Relaxed structures from a DFT study of Si2Cl6 adsorbed on Si-terminated NbSi2(10-12) precovered with 6.5 CH3 per nm²

They can include metastable forms and reference structures, such as a clean host or a free molecule. Learned potentials proposed many of the starting structures, and made any amorphous part.

A slab (C10Cl6H30Nb27Si62), relaxed in rev-vdW-DF2 with the first 45 atoms held:
135
Lattice="14.3393 0 0 -4.658 10.7008 0 0 0 27.5" pbc="T T F"
Si 10.837 1.617 6
Si 6.56 2.243 6.037
Si -0.275 5.184 6
Si 9.787 5.81 6.037
Si 2.952 8.751 6
Si -1.325 9.377 6.037
Si 13.782 0.504 6.487
Si 2.67 4.071 6.487
Si 5.897 7.638 6.487
Nb 8.364 0.541 6.881
Si 4.105 1.081 6.863
Nb 11.592 4.108 6.881
Si 7.332 4.648 6.863
Nb 0.479 7.674 6.881
Si 10.559 8.215 6.863
Nb 0.284 2.986 7.313
Nb 3.511 6.553 7.313
Nb 6.738 10.12 7.313
Nb 1.702 0.082 7.744
Nb 4.929 3.648 7.744
Nb 8.156 7.215 7.744
Si 9.119 3.031 7.763
Si -1.993 6.598 7.763
Si 1.234 10.165 7.763
Si 12.238 1.901 8.138
Si 1.126 5.468 8.138
Si 4.353 9.035 8.138
Si 6.803 2.023 8.588
Si 2.526 2.649 8.626
Si 10.03 5.59 8.588
Si 5.753 6.216 8.626
Si -1.082 9.157 8.588
Si 8.981 9.783 8.626
Si 9.748 0.911 9.076
Si -1.364 4.478 9.076
Si 1.863 8.045 9.076
Nb 4.331 0.947 9.47
Si 0.071 1.487 9.451
Nb 7.558 4.514 9.47
Si 3.298 5.054 9.451
Nb 10.785 8.081 9.47
Si 6.525 8.621 9.451
Nb 10.589 3.393 9.901
Nb -0.523 6.96 9.901
Nb 2.704 10.526 9.901
Si 5.098 3.434 10.322
Nb 0.903 4.069 10.285
Si 8.322 7 10.331
Nb 4.118 7.618 10.27
Si -2.814 10.566 10.33
Nb 12.014 0.517 10.394
Si 8.169 2.309 10.688
Si 11.436 5.846 10.72
Si 0.316 9.434 10.7
Si 12.863 3.101 11.107
Si 1.733 6.632 11.139
Si 2.727 2.426 11.233
Si 5.959 6.004 11.247
Si 4.978 10.222 11.2
Si 9.146 9.572 11.287
Si 5.683 1.342 11.766
Si 8.942 4.9 11.795
Si -2.186 8.471 11.773
Nb 0.315 1.422 11.978
Si 10.304 1.864 12.041
Nb 3.505 4.94 11.986
Nb 6.702 8.48 11.991
Si -0.673 5.425 12.118
Si 2.534 8.982 12.167
Nb 3.332 0.214 12.426
Nb 6.569 3.785 12.429
Nb 9.797 7.333 12.445
Nb 7.942 0.815 12.795
Nb 11.278 4.309 12.844
Si 4.313 7.279 12.847
Nb 0.117 7.94 12.806
Si 1.19 3.969 12.852
Si 12.346 1.28 13.17
Si 4.168 2.745 13.199
Si 7.413 6.311 13.226
Si -3.706 9.9 13.193
Si -2.172 6.679 13.545
Si 0.993 10.283 13.548
Si 8.91 3.108 13.562
Si 4.647 9.443 13.729
Si 1.969 6.311 13.755
Si -0.823 3.277 13.934
H 9.512 7.83 14.524
H 3.042 0.736 14.573
H 6.29 4.248 14.552
C 3.377 1.814 14.699
C 6.66 5.316 14.702
C 9.943 8.879 14.672
H 7.129 10.051 14.718
C 11.872 0.445 14.828
H 7.607 0.829 14.903
H 10.892 4.345 14.929
H -0.199 7.897 14.91
C 6.556 0.393 15.038
H 2.458 2.345 14.988
H 5.757 5.845 15.047
C 9.896 3.795 15.066
C -1.212 7.384 15.057
H 9.094 9.426 15.102
H 10.901 0.812 15.195
H -3.63 8.744 15.443
H 5.982 1.226 15.463
H 7.38 5.235 15.528
H 12.65 0.653 15.579
H 4.068 1.782 15.554
H 9.3 4.53 15.624
C 2.309 5.922 15.606
H -1.79 8.128 15.619
C 4.65 9.062 15.622
H 10.156 2.957 15.731
H 2.941 5.028 15.716
H -0.963 6.541 15.721
C -0.507 3.122 15.817
H 5.347 8.239 15.845
H 2.058 10.326 15.808
H 3.642 8.743 15.93
H 0.197 2.307 16.049
H 1.366 5.758 16.15
H 2.823 6.773 16.08
H -0.074 4.061 16.196
H 4.932 9.94 16.22
H 12.893 2.937 16.362
Cl 7.771 7.785 17.305
Cl -2.898 10.626 17.397
Cl 10.87 6.622 17.791
Si 9.388 7.812 18.561
Cl 13.185 0.562 18.898
Si -4.185 10.018 18.873
Cl 8.814 7.081 20.387
Cl -3.205 10.119 20.668

A slab (C10Cl6H30Nb27Si62), relaxed in rev-vdW-DF2 with the first 45 atoms held:
135
Lattice="14.3393 0 0 -4.658 10.7008 0 0 0 27.5" pbc="T T F"
Si 10.837 1.617 6
Si 6.56 2.243 6.037
Si -0.275 5.184 6
Si 9.787 5.81 6.037
Si 2.952 8.751 6
Si -1.325 9.377 6.037
Si 13.782 0.504 6.487
Si 2.67 4.071 6.487
Si 5.897 7.638 6.487
Nb 8.364 0.541 6.881
Si 4.105 1.081 6.863
Nb 11.592 4.108 6.881
Si 7.332 4.648 6.863
Nb 0.479 7.674 6.881
Si 10.559 8.215 6.863
Nb 0.284 2.986 7.313
Nb 3.511 6.553 7.313
Nb 6.738 10.12 7.313
Nb 1.702 0.082 7.744
Nb 4.929 3.648 7.744
Nb 8.156 7.215 7.744
Si 9.119 3.031 7.763
Si -1.993 6.598 7.763
Si 1.234 10.165 7.763
Si 12.238 1.901 8.138
Si 1.126 5.468 8.138
Si 4.353 9.035 8.138
Si 6.803 2.023 8.588
Si 2.526 2.649 8.626
Si 10.03 5.59 8.588
Si 5.753 6.216 8.626
Si -1.082 9.157 8.588
Si 8.981 9.783 8.626
Si 9.748 0.911 9.076
Si -1.364 4.478 9.076
Si 1.863 8.045 9.076
Nb 4.331 0.947 9.47
Si 0.071 1.487 9.451
Nb 7.558 4.514 9.47
Si 3.298 5.054 9.451
Nb 10.785 8.081 9.47
Si 6.525 8.621 9.451
Nb 10.589 3.393 9.901
Nb -0.523 6.96 9.901
Nb 2.704 10.526 9.901
Nb 11.994 0.495 10.272
Si 5.077 3.415 10.326
Si 8.338 7.006 10.317
Nb 4.121 7.64 10.269
Si -2.796 10.566 10.322
Nb 0.905 4.085 10.396
Si 8.203 2.285 10.694
Si 11.394 5.884 10.715
Si 0.339 9.406 10.739
Si 1.742 6.679 11.117
Si 4.956 10.192 11.131
Si 12.863 3.098 11.224
Si 5.941 5.973 11.169
Si 9.158 9.575 11.211
Si 2.699 2.443 11.358
Si 8.944 4.909 11.742
Si -2.127 8.422 11.788
Si 5.703 1.332 11.859
Nb 3.568 4.986 11.935
Nb 0.27 1.346 11.985
Nb 6.74 8.504 11.963
Si -0.817 5.462 12.098
Si 10.399 1.884 12.155
Si 2.57 9.034 12.268
Nb 3.351 0.153 12.397
Nb 6.595 3.788 12.389
Nb 9.764 7.373 12.439
Nb 8.039 0.84 12.819
Nb 11.179 4.405 12.823
Si 4.449 7.501 12.803
Si 12.168 0.139 12.852
Nb 0.202 7.844 12.931
Si 1.252 4.729 13.101
Si 7.343 6.255 13.107
Si -3.589 9.869 13.161
Si 4.215 2.804 13.296
Si 8.834 3.13 13.748
Si -2.306 6.769 13.7
Si 5.158 9.789 13.719
Si 0.979 10.303 13.682
Si 12.479 2.266 13.766
Si 2.507 6.682 13.891
H 2.994 0.238 14.542
H 0.791 2.67 14.514
H 6.27 4.276 14.525
C 6.616 5.351 14.642
C 0.806 3.767 14.682
C -2.567 10.27 14.74
H 10.923 4.495 14.872
H 5.708 5.89 14.948
H 7.948 0.796 15.011
C 9.806 4.267 14.979
H -0.176 4.08 15.06
H 9.322 5.24 15.11
Cl 8.805 8.056 15.084
C 8.47 1.771 15.171
C 3.983 2.778 15.203
H -2.142 9.417 15.288
H 1.48 0.179 15.426
Cl 0.148 7.528 15.437
H 3.821 3.81 15.544
H 1.558 3.958 15.461
H 7.325 5.331 15.481
C 12.535 1.855 15.646
H 3.144 2.161 15.553
C 5.407 9.452 15.59
C 1.104 10.547 15.58
H 9.389 1.527 15.717
H 4.897 2.409 15.686
C 2.967 6.492 15.735
H 5.859 8.462 15.746
H 13.037 0.89 15.817
H 7.793 2.337 15.832
H 3.956 6.021 15.834
H 6.033 0.864 15.875
H 11.508 1.781 16.036
H 9.837 3.759 15.953
H 1.874 9.861 15.969
H 6.084 10.201 16.03
H 4.449 9.497 16.131
H 0.153 10.278 16.062
H 13.05 2.634 16.224
Si -2.131 7.154 16.203
H 3.013 7.486 16.207
H 2.232 5.9 16.297
Si 9.929 7.674 16.888
Cl -1.875 5.248 17.064
Cl -1.51 8.438 17.824
Cl 8.819 6.208 17.872
Cl 9.54 9.439 17.911

A slab (C10Cl6H30Nb27Si62), relaxed in rev-vdW-DF2 with the first 45 atoms held:
135
Lattice="14.3393 0 0 -4.658 10.7008 0 0 0 27.5" pbc="T T F"
Si 10.837 1.617 6
Si 6.56 2.243 6.037
Si -0.275 5.184 6
Si 9.787 5.81 6.037
Si 2.952 8.751 6
Si -1.325 9.377 6.037
Si 13.782 0.504 6.487
Si 2.67 4.071 6.487
Si 5.897 7.638 6.487
Nb 8.364 0.541 6.881
Si 4.105 1.081 6.863
Nb 11.592 4.108 6.881
Si 7.332 4.648 6.863
Nb 0.479 7.674 6.881
Si 10.559 8.215 6.863
Nb 0.284 2.986 7.313
Nb 3.511 6.553 7.313
Nb 6.738 10.12 7.313
Nb 1.702 0.082 7.744
Nb 4.929 3.648 7.744
Nb 8.156 7.215 7.744
Si 9.119 3.031 7.763
Si -1.993 6.598 7.763
Si 1.234 10.165 7.763
Si 12.238 1.901 8.138
Si 1.126 5.468 8.138
Si 4.353 9.035 8.138
Si 6.803 2.023 8.588
Si 2.526 2.649 8.626
Si 10.03 5.59 8.588
Si 5.753 6.216 8.626
Si -1.082 9.157 8.588
Si 8.981 9.783 8.626
Si 9.748 0.911 9.076
Si -1.364 4.478 9.076
Si 1.863 8.045 9.076
Nb 4.331 0.947 9.47
Si 0.071 1.487 9.451
Nb 7.558 4.514 9.47
Si 3.298 5.054 9.451
Nb 10.785 8.081 9.47
Si 6.525 8.621 9.451
Nb 10.589 3.393 9.901
Nb -0.523 6.96 9.901
Nb 2.704 10.526 9.901
Si 5.097 3.435 10.321
Nb 0.903 4.07 10.285
Si 8.323 7 10.33
Nb 4.118 7.619 10.273
Si -2.814 10.566 10.331
Nb 12.014 0.517 10.394
Si 8.168 2.309 10.688
Si 11.435 5.847 10.719
Si 0.316 9.433 10.701
Si 12.863 3.1 11.103
Si 1.733 6.633 11.139
Si 2.728 2.426 11.232
Si 5.959 6.004 11.245
Si 4.979 10.222 11.203
Si 9.146 9.573 11.293
Si 5.683 1.343 11.767
Si 8.942 4.9 11.791
Si -2.189 8.472 11.778
Nb 0.315 1.424 11.977
Si 10.302 1.865 12.039
Nb 3.506 4.941 11.986
Nb 6.704 8.479 11.991
Si -0.672 5.424 12.117
Si 2.536 8.98 12.167
Nb 3.334 0.214 12.426
Nb 6.569 3.785 12.428
Nb 9.796 7.332 12.445
Nb 7.942 0.815 12.796
Nb 11.279 4.308 12.839
Nb 0.115 7.938 12.807
Si 1.193 3.97 12.852
Si 4.316 7.282 12.855
Si 12.344 1.294 13.171
Si 4.169 2.745 13.2
Si 7.413 6.309 13.223
Si -3.708 9.907 13.199
Si -2.175 6.676 13.541
Si 0.996 10.278 13.545
Si 8.911 3.11 13.561
Si 4.657 9.45 13.732
Si 1.973 6.315 13.756
Si -0.82 3.285 13.933
H 6.241 4.243 14.521
H 3.054 0.737 14.583
H 9.602 7.838 14.572
C 3.384 1.816 14.704
C 6.652 5.295 14.679
C 9.945 8.916 14.704
H 7.109 10.083 14.731
C 11.86 0.476 14.834
H 7.598 0.843 14.903
H 10.92 4.333 14.91
H -0.225 7.895 14.925
C 6.564 0.371 15.04
H 2.464 2.345 14.993
C 9.905 3.816 15.048
H 5.772 5.843 15.053
C -1.231 7.37 15.066
H 9.054 9.428 15.086
H 10.892 0.855 15.195
H 5.969 1.176 15.488
H 7.384 5.172 15.487
H -3.647 8.858 15.507
H 12.638 0.682 15.585
H 4.078 1.792 15.557
H 9.326 4.585 15.578
C 2.314 5.929 15.608
H -1.824 8.103 15.628
C 4.709 9.094 15.63
H 10.138 2.994 15.742
H 2.953 5.039 15.72
H -0.982 6.523 15.723
C -0.504 3.13 15.817
H 2.094 10.289 15.79
H 5.508 8.373 15.862
H 3.751 8.655 15.949
H 0.186 2.303 16.046
H 2.823 6.785 16.078
H -0.054 4.062 16.192
H 1.372 5.761 16.154
H 4.879 10.011 16.213
H 12.894 2.963 16.363
Cl 8.184 7.311 17.263
Cl 7.445 2.86 17.538
Cl 5.228 6.078 18.264
Si 7.21 6.269 18.738
Cl 10.194 4.269 18.823
Si 8.154 4.132 18.983
Cl 7.409 7.289 20.503
Cl 7.657 3.389 20.825

A slab (C10Cl6H30Nb27Si62), relaxed in rev-vdW-DF2 with the first 45 atoms held:
135
Lattice="14.3393 0 0 -4.658 10.7008 0 0 0 27.5" pbc="T T F"
Si 10.837 1.617 6
Si 6.56 2.243 6.037
Si -0.275 5.184 6
Si 9.787 5.81 6.037
Si 2.952 8.751 6
Si -1.325 9.377 6.037
Si 13.782 0.504 6.487
Si 2.67 4.071 6.487
Si 5.897 7.638 6.487
Nb 8.364 0.541 6.881
Si 4.105 1.081 6.863
Nb 11.592 4.108 6.881
Si 7.332 4.648 6.863
Nb 0.479 7.674 6.881
Si 10.559 8.215 6.863
Nb 0.284 2.986 7.313
Nb 3.511 6.553 7.313
Nb 6.738 10.12 7.313
Nb 1.702 0.082 7.744
Nb 4.929 3.648 7.744
Nb 8.156 7.215 7.744
Si 9.119 3.031 7.763
Si -1.993 6.598 7.763
Si 1.234 10.165 7.763
Si 12.238 1.901 8.138
Si 1.126 5.468 8.138
Si 4.353 9.035 8.138
Si 6.803 2.023 8.588
Si 2.526 2.649 8.626
Si 10.03 5.59 8.588
Si 5.753 6.216 8.626
Si -1.082 9.157 8.588
Si 8.981 9.783 8.626
Si 9.748 0.911 9.076
Si -1.364 4.478 9.076
Si 1.863 8.045 9.076
Nb 4.331 0.947 9.47
Si 0.071 1.487 9.451
Nb 7.558 4.514 9.47
Si 3.298 5.054 9.451
Nb 10.785 8.081 9.47
Si 6.525 8.621 9.451
Nb 10.589 3.393 9.901
Nb -0.523 6.96 9.901
Nb 2.704 10.526 9.901
Si 5.104 3.422 10.315
Nb 0.911 4.074 10.284
Si 8.322 7.018 10.296
Nb 4.108 7.632 10.263
Si -2.817 10.557 10.338
Nb 12.003 0.521 10.393
Si 8.167 2.285 10.713
Si 11.46 5.858 10.716
Si 0.336 9.425 10.732
Si 12.869 3.098 11.085
Si 1.727 6.638 11.139
Si 5.95 6.013 11.2
Si 9.177 9.58 11.222
Si 4.962 10.242 11.228
Si 2.727 2.411 11.288
Si 8.962 4.928 11.719
Si -2.202 8.463 11.845
Si 5.705 1.335 11.855
Nb 0.306 1.403 11.971
Nb 3.531 4.944 11.95
Nb 6.718 8.492 11.953
Si 10.33 1.877 12.089
Si -0.676 5.46 12.216
Si 2.552 8.999 12.287
Nb 3.357 0.174 12.406
Nb 6.579 3.813 12.395
Nb 9.779 7.326 12.38
Si 1.231 3.962 12.831
Nb 11.286 4.327 12.796
Si 4.327 7.287 12.813
Nb 7.994 0.862 12.935
Nb 0.132 7.956 12.902
Si 7.392 6.306 13.149
Si 12.364 1.404 13.259
Si 4.205 2.774 13.267
Si -3.762 9.948 13.369
Si 8.923 3.246 13.487
Si 2.051 6.289 13.717
Si -2.292 6.693 13.697
Si 4.802 9.424 13.712
Si 0.995 10.342 13.723
Si -0.785 3.407 13.945
H 9.339 7.761 14.431
H 6.318 4.27 14.518
C 9.421 8.891 14.52
H 8.386 9.249 14.472
H 3.124 0.292 14.561
C 6.654 5.352 14.638
C -2.455 10.382 14.738
H 10.923 4.385 14.857
C 11.962 0.776 15.027
C 9.872 3.959 14.987
H 5.744 5.871 14.974
H 6.874 10.472 15.047
C 3.74 2.648 15.116
H 2.65 2.53 15.213
H -2.099 9.506 15.288
H 1.617 0.33 15.411
H 9.319 4.786 15.45
Cl 0.054 7.976 15.425
H 11.253 1.445 15.534
H 7.368 5.3 15.47
C 2.49 5.922 15.532
H 6.144 8.344 15.511
C 5.175 8.87 15.526
H 12.899 0.752 15.604
Cl 8.459 1.127 15.636
H 4.222 1.806 15.63
H 4.034 3.567 15.637
H 3.49 5.469 15.574
C -2.632 6.795 15.592
H 9.792 8.992 15.552
H 10.024 3.174 15.739
C -0.49 3.422 15.828
H 10.673 6.467 15.769
H 4.402 8.153 15.839
H 1.772 5.226 15.989
H 0.325 2.745 16.128
H -0.213 4.444 16.132
H -1.958 6.098 16.114
H 2.485 6.845 16.123
H -2.494 7.779 16.053
H 5.207 9.677 16.267
Si 0.957 10.187 16.28
H 12.939 3.142 16.378
Si 6.911 1.313 17.143
Cl 6.36 3.315 17.201
Cl 2.306 8.968 17.382
Cl -0.717 10.416 17.55
Cl 8.016 1.112 18.883

A slab (C10Cl6H30Nb27Si62), relaxed in rev-vdW-DF2 with the first 45 atoms held:
135
Lattice="14.3393 0 0 -4.658 10.7008 0 0 0 27.5" pbc="T T F"
Si 10.837 1.617 6
Si 6.56 2.243 6.037
Si -0.275 5.184 6
Si 9.787 5.81 6.037
Si 2.952 8.751 6
Si -1.325 9.377 6.037
Si 13.782 0.504 6.487
Si 2.67 4.071 6.487
Si 5.897 7.638 6.487
Nb 8.364 0.541 6.881
Si 4.105 1.081 6.863
Nb 11.592 4.108 6.881
Si 7.332 4.648 6.863
Nb 0.479 7.674 6.881
Si 10.559 8.215 6.863
Nb 0.284 2.986 7.313
Nb 3.511 6.553 7.313
Nb 6.738 10.12 7.313
Nb 1.702 0.082 7.744
Nb 4.929 3.648 7.744
Nb 8.156 7.215 7.744
Si 9.119 3.031 7.763
Si -1.993 6.598 7.763
Si 1.234 10.165 7.763
Si 12.238 1.901 8.138
Si 1.126 5.468 8.138
Si 4.353 9.035 8.138
Si 6.803 2.023 8.588
Si 2.526 2.649 8.626
Si 10.03 5.59 8.588
Si 5.753 6.216 8.626
Si -1.082 9.157 8.588
Si 8.981 9.783 8.626
Si 9.748 0.911 9.076
Si -1.364 4.478 9.076
Si 1.863 8.045 9.076
Nb 4.331 0.947 9.47
Si 0.071 1.487 9.451
Nb 7.558 4.514 9.47
Si 3.298 5.054 9.451
Nb 10.785 8.081 9.47
Si 6.525 8.621 9.451
Nb 10.589 3.393 9.901
Nb -0.523 6.96 9.901
Nb 2.704 10.526 9.901
Si 5.099 3.435 10.322
Nb 0.903 4.07 10.284
Si 8.323 7 10.331
Nb 4.118 7.619 10.272
Si -2.815 10.566 10.331
Nb 12.014 0.517 10.394
Si 8.168 2.309 10.688
Si 11.435 5.846 10.719
Si 0.315 9.432 10.7
Si 12.863 3.1 11.104
Si 1.733 6.633 11.139
Si 2.727 2.426 11.23
Si 5.96 6.004 11.249
Si 4.979 10.221 11.201
Si 9.147 9.573 11.293
Si 5.683 1.343 11.764
Si 8.942 4.899 11.796
Si -2.189 8.473 11.779
Nb 0.314 1.423 11.977
Si 10.302 1.865 12.038
Nb 3.506 4.941 11.986
Nb 6.705 8.48 11.99
Si -0.672 5.423 12.115
Si 2.535 8.979 12.165
Nb 3.332 0.215 12.427
Nb 6.57 3.785 12.432
Nb 9.797 7.332 12.445
Nb 7.941 0.814 12.795
Nb 11.279 4.307 12.842
Nb 0.115 7.938 12.807
Si 1.193 3.97 12.851
Si 4.314 7.28 12.851
Si 12.344 1.294 13.169
Si 4.169 2.746 13.194
Si 7.416 6.313 13.226
Si -3.711 9.905 13.203
Si -2.172 6.673 13.54
Si 0.993 10.277 13.541
Si 8.912 3.104 13.564
Si 4.656 9.447 13.729
Si 1.97 6.312 13.759
Si -0.817 3.281 13.935
H 3.031 0.73 14.556
H 6.306 4.256 14.567
H 9.602 7.833 14.578
C 3.373 1.807 14.68
C 6.668 5.326 14.709
C 9.948 8.911 14.712
H 7.123 10.073 14.72
C 11.857 0.467 14.827
H 7.601 0.848 14.893
H 10.882 4.38 14.916
H -0.23 7.906 14.927
C 6.567 0.373 15.027
H 2.457 2.34 14.977
C 9.91 3.79 15.06
H 5.764 5.854 15.052
C -1.226 7.362 15.065
H 9.061 9.42 15.106
H 10.878 0.83 15.178
H 5.972 1.179 15.474
H 4.065 1.77 15.531
H 7.389 5.253 15.535
H -3.636 8.848 15.508
H 12.623 0.684 15.586
H 9.3 4.493 15.645
C 2.314 5.921 15.611
H -1.827 8.078 15.638
C 4.704 9.077 15.625
H 10.208 2.95 15.703
H 2.919 5.007 15.72
H -0.962 6.511 15.712
C -0.487 3.115 15.816
H 2.101 10.286 15.77
H 5.495 8.344 15.852
H 3.74 8.648 15.937
H 0.198 2.279 16.033
H 2.859 6.757 16.076
H -0.022 4.039 16.192
H 1.371 5.791 16.166
H 4.882 9.986 16.218
H 12.916 2.954 16.371
Cl -0.664 10.32 17.493
Cl 5.363 3.253 17.662
Cl 8.355 1.766 17.794
Cl 2.196 9.044 18.643
Si 6.535 1.942 18.72
Si 0.814 10.534 18.897
Cl 6.835 2.691 20.602
Cl -0.028 10.376 20.757
